Simulation summary

bare Ru(0001), full inhibitor layer of methanesulfonic acid (bound by MeSO3H → CH3SO3* + ½ H2), 1.57 nm² cell, 5.7 molecules per nm²
functional: r2SCAN+rVV10
remark: this method missed its lab check on layers' densities and losses
mean reaction energy per molecule: -2.10 eV
reaction energy of putting back the most weakly held molecule: -1.25 eV